Simulation summary

BEEF-vdW run on monoclinic TaHfSeS3 (No. 6) finished: density of states within about 0.4 eV of the Fermi energy = 0.376 states/eV per atom
PBEsol run on NiCo2O4 (Imma) (remark: doubtful) finished: density of states within about 0.4 eV of the Fermi energy = 0.494 states/eV per atom, spin polarization P close to the Fermi level = -63.68 %, largest on-site spin moment = 2.222 Bohr magnetons
optB88-vdW run on Hf2TiN2 (C2/m) finished: density of states within about 0.4 eV of the Fermi energy = 0.438 states/eV per atom
r2SCAN+SOC run on tetragonal Rh3MnTi4 (No. 123), substitutional Ru impurity at the Rh site (next to 1 Mn, 5 Rh and 8 Ti), 1 out of 12 (remark: doubtful: the cells may differ in a second way, such as a distortion that only some of them made, so their differences needn't come from the stated change) finished: density of states within about 0.4 eV of the Fermi energy = 0.852 states/eV per atom
rSCAN run on orthorhombic ordered CoZnSn0.5Si0.25Ge0.25 (No. 44) finished: density of states within about 0.4 eV of the Fermi energy = 0.555 states/eV per atom
r2SCAN+SOC run on ZrPt5Sb (P4/mmm), Ta substituting for Zr, 1 in 4 finished: density of states within about 0.4 eV of the Fermi energy = 0.494 states/eV per atom
r2SCAN+D3(BJ) run on trigonal VHfS4 (No. 164), substitutional Bi impurity at the Hf site, 1 out of 6 finished: density of states within about 0.4 eV of the Fermi energy = 0.455 states/eV per atom, spin polarization P close to the Fermi level = 73.08 %, cell spin magnetic moment = 6.123 Bohr magnetons, largest on-site spin moment = 1.309 Bohr magnetons
vdW-DF3-opt1 run on monoclinic SnCdAsSb (No. 8) finished: density of states within about 0.4 eV of the Fermi energy = 0.118 states/eV per atom
r2SCAN run on tetragonal Pt3Fe (No. 123), substitutional Si impurity at the Pt site (site 2 of 2), 1 out of 24 finished: density of states within about 0.4 eV of the Fermi energy = 0.647 states/eV per atom, cell spin magnetic moment = 0.094 Bohr magnetons, largest on-site spin moment = 3.628 Bohr magnetons
r2SCAN run on hexagonal VNbCSn (No. 187) finished: density of states within about 0.4 eV of the Fermi energy = 0.624 states/eV per atom
r2SCAN run on MAX-phase GaMo2C, substitutional Si impurity at the Ga site, 1 out of 8 finished: density of states within about 0.4 eV of the Fermi energy = 0.538 states/eV per atom
HSE06 run on tetragonal NiPt4Ca2Ge3 (No. 115), neutral H at an interstitial site, supercell of 30 atoms finished: density of states within about 0.4 eV of the Fermi energy = 0.414 states/eV per atom
r2SCAN+rVV10 run on trigonal silicon monotelluride (No. 164) finished: density of states within about 0.4 eV of the Fermi energy = 0.211 states/eV per atom
r2SCAN+SOC run on rhombohedral Bi2PtSe (No. 166) finished: density of states within about 0.4 eV of the Fermi energy = 0.492 states/eV per atom
HSE06 run on cubic ordered Hf0.5Zr0.5V2 (No. 216), neutral Zr antisite on the vanadium site, supercell of 24 atoms finished: density of states within about 0.4 eV of the Fermi energy = 1.376 states/eV per atom
LDA run on tetragonal ZnRh5W4 (No. 123), substitutional Ag impurity at the Rh site (site 2 of 3), Ag doping level: 20% finished: density of states within about 0.4 eV of the Fermi energy = 0.602 states/eV per atom
HSE06 run on rhombohedral Sn6Cu5Au (No. 148), substitutional In impurity at the Sn site, 1 out of 12 finished: density of states within about 0.4 eV of the Fermi energy = 0.279 states/eV per atom
r2SCAN run on orthorhombic NiCoCa2N2 (No. 47), substitutional Ir impurity at the Co site, 1 out of 4 (remark: doubtful: the cells may be in different spin or electronic states, so their differences needn't come from the stated change) finished: density of states within about 0.4 eV of the Fermi energy = 0.415 states/eV per atom
r2SCAN run on tetragonal OsCs2Cl5Br (No. 107) (remark: doubtful: the cell's symmetry or starting geometry may have kept it from a lower structure) finished: density of states within about 0.4 eV of the Fermi energy = 0.365 states/eV per atom, spin polarization P close to the Fermi level = -99.57 %
PBEsol run on Zr3CN2 (P-6m2), Mo substituting for Zr (site 2 of 4), 16.7% Mo finished: density of states within about 0.4 eV of the Fermi energy = 0.348 states/eV per atom
mTASK run on Nb5BGe3 (P63/mcm) finished: density of states within about 0.4 eV of the Fermi energy = 0.425 states/eV per atom
r2SCAN+SOC run on NbIr2Rh (P4/mmm), neutral Ir-on-Nb antisite, 32-atom cell finished: density of states within about 0.4 eV of the Fermi energy = 0.609 states/eV per atom
HSE12s run on hexagonal AlRuTi6C4 (No. 187), neutral Ru antisite on the Ti site (site 1 of 3), supercell of 48 atoms finished: density of states within about 0.4 eV of the Fermi energy = 0.323 states/eV per atom
r2SCAN run on delafossite PdCoO2 (R-3m) finished: density of states within about 0.4 eV of the Fermi energy = 0.173 states/eV per atom
r2SCAN+D3(BJ)-ATM run on Ti3V2CN4 (I4mm) finished: density of states within about 0.4 eV of the Fermi energy = 0.486 states/eV per atom
mBEEF run on IrNi (R-3m), Cu substituting for Ni, 1 in 16 finished: density of states within about 0.4 eV of the Fermi energy = 1.175 states/eV per atom
r2SCAN+rVV10 run on rhombohedral Cu2NiMg4 (No. 166) finished: density of states within about 0.4 eV of the Fermi energy = 0.367 states/eV per atom
LDA run on trigonal copper(I) hexafluoroantimonate (No. 163) finished: density of states within about 0.4 eV of the Fermi energy = 0.574 states/eV per atom
r2SCAN+rVV10 run on monoclinic Mo2WNbC2 (No. 4), neutral Mo vacancy defect (site 1 of 2), supercell of 24 atoms finished: density of states within about 0.4 eV of the Fermi energy = 0.458 states/eV per atom
HSE06 run on monoclinic Zn2Ni7Ca3 (No. 12) finished: density of states within about 0.4 eV of the Fermi energy = 0.423 states/eV per atom
optPBE-vdW run on tetragonal Co3Ta (No. 139) finished: density of states within about 0.4 eV of the Fermi energy = 1.259 states/eV per atom
BEEF-vdW run on hexagonal Zn4AuZr (No. 191) finished: density of states within about 0.4 eV of the Fermi energy = 0.413 states/eV per atom